The (001) surface of Ta2PtPd4 (C2/m) (12.6 Å film) was studied in HSEsol+SOC, where its near-Fermi-level density of states (DOS, window half-width ≈ 0.2 eV) equals 0.304 states/eV per atom.
Within PBEsol, the (010) surface of Ba6PdAg5 (Cmmm) (16.7 Å film) is found to have a near-Fermi-level density of states (DOS, window half-width ≈ 0.2 eV) of 0.909 states/eV per atom.
Within HSE06, Ti6AuAs2 (P-62m) is found to have a computed energy band gap of 0.00 eV.
ordered LaPtSi1.5Ge0.5 (Amm2) was studied in PBEsol, where its near-Fermi-level density of states (DOS, window half-width ≈ 0.4 eV) equals 0.358 states/eV per atom, its VRH shear modulus G equals 60.67 GPa, its VRH Young's modulus equals 156.3 GPa, its highest phonon frequency at q = 0 for the cell used in the calculation equals 344.6 cm⁻¹, its energy of mixing ΔE_mix (reference states: LaPtGe2 and LaPtSi2, both in space group Cmcm) equals -22.61 meV atom⁻¹ and its VRH Poisson's ratio equals 0.288.
Tl-site Mg in Fr2AgTlI6 (Fm-3m) (1 in 4) was studied in PBEsol (remark: doubtful), where its near-Fermi-level density of states (DOS, window half-width ≈ 0.4 eV) equals 0.552 states/eV per atom.
Within LDA, NiAl (I41/amd) is found to have a near-Fermi-level density of states (DOS, window half-width ≈ 0.4 eV) of 0.273 states/eV per atom.
Ga substituting for Sn in Cu4ZnSn (F-43m) (1 in 4) was studied in r²SCAN, where its near-Fermi-level density of states (DOS, window half-width ≈ 0.4 eV) equals 0.310 states/eV per atom.
Within LDA, Zn-site Ag in ordered Cd0.25Hg0.25Zn0.5S (P-42m) (1 in 8) is found to have an energy of substitution of 2.05 eV.
Within HSE06, TiWN2 (11-20) (P3m1) (7.6 Å film) (remark: doubtful: it includes the strain energy of another functional's geometry) is found to have a surface energy of 1.08 J m-2.
Cd substituting for Hg in Ag2HgSnSe4 (Pmn21) (1 in 4) was studied in r²SCAN, where its length of lattice vector a equals 8.455 Å, its b-axis length equals 7.505 Å, its lattice constant c equals 7.097 Å, its average distance from the impurity site to the 4 nearest atoms equals 2.675 Å and its relative change in mean atomic volume equals -0.148 %.
A neutral Mn vacancy in Mg2CrMn3S8 (R-3m) (28-atom cell, from the pure elements) was studied in r²SCAN (remark: doubtful: it includes the strain energy of another functional's geometry), where its energy of formation equals 2.60 eV.
YHf5N6 (010) (C2/m) (4.8 Å film) was studied in PBEsol, where its near-Fermi-level density of states (DOS, window half-width ≈ 0.2 eV) equals 0.580 states/eV per atom.
Within HSE06, O-site H (site 1 of 6) in Y4Zr3O12 (P-1) (1 in 24) is found to have a computed width of the largest electronic gap close to E_F of 4.076 eV, a computed occupied-unoccupied gap of 1.428 eV, a cell spin magnetic moment of 1 μ_B and a largest single-site spin moment (m_max) of 0.207 μ_B.
Within PBEsol, a (100)-cut slab of ordered Hf0.5Ti0.5C (about 10 Å thick ({110} on the underlying cubic axes), with Nb for the outermost Ti) is found to have a work function of 3.85 eV.
Within PBEsol, a neutral Bi-on-I antisite in PrBi2O4I (P4/mmm) (32-atom cell) is found to have an average outward breathing displacement of the defect's nearest neighbours of -0.006 Å and a greatest distance moved by any host atom of 0.108 Å.
La-site Y in LaNi2O4 (C2/c) (1 in 4) was studied in HSE06, where its computed width of the largest electronic gap close to E_F equals 1.106 eV, its computed occupied-unoccupied gap equals 1.106 eV, its cell spin magnetic moment equals 4 μ_B and its largest single-site spin moment (m_max) equals 0.656 μ_B.